formula & space group & case & functional & remark & DFT-RPBE energy of side-by-side H₂O dissociation products [eV] \\
\hline
orthorhombic intermetallic Co₅Ga₆ & #71 & (001) face & RPBE & on (001), O next to Co and Ga, H to Co & 0.29 \\
HfPdAu2 & Pmmn & (001) surface & RPBE & on (001), O next to Hf, H to Au, Hf and Pd & -0.72 \\
tetragonal magnesium rhodium gallium germanide (Mg₂Rh₄GaGe) & #123 & (112) face & RPBE & on (112), next to Mg and Rh & -0.41 \\
tetragonal intermetallic NiRh₃Zn₄ & #123 & (110) face & RPBE & on (110), O next to Ni and Zn, H to Ni and Rh & -0.08 \\
monoclinic Hf₆C₅O & #12 & (131) face & RPBE & on (131), O next to Hf, H to C & -0.97 \\
mu-W₆Fe₇ & - & (0001) face & RPBE & on the W side of (0001), O next to W, H to Fe and W & -1.57 \\
cubic ZrC & - & (100) face & RPBE & on (100), O next to Zr, H to C & -0.63 \\
CaF2-type NiSi₂ & - & (111) face & RPBE & on (111), O next to Si, H to Ni and Si & -0.52 \\
orthorhombic calcium hafnium nitride (CaHf₃N₄) & #65 & (021) face & RPBE & on (021), O next to Hf, H to N & -1.12 \\
Hf6Ni16Ge7 & Fm-3m & (110) surface & RPBE & on the Hf2Ni8Ge3 side of (110), next to Hf and Ni & -1.95 \\
tetragonal intermetallic Ti₄NiBi₂ & #140 & (110) face & RPBE & on (110), next to Ti & -1.57 \\
orthorhombic scandium titanium nitride (ScTi₄N₅) & #71 & (010) face & RPBE & on (010), O next to Sc, H to N & -0.34 \\
monoclinic nickel platinum germanide (Ni₃PtGe₄) & #11 & (012) face & RPBE & on (012), O next to Ge, H to Ni and Pt & -0.18 \\